DFT results

According to ωB97X-D3(BJ), gaseous Cr(CO)5(OH2)⁻ (doublet, in loosely held pieces, anion of: aquapentacarbonylchromium) has a Hirshfeld charge of the chromium atom of 0.13 e and a spin population (Hirshfeld) of the chromium atom of 0.29.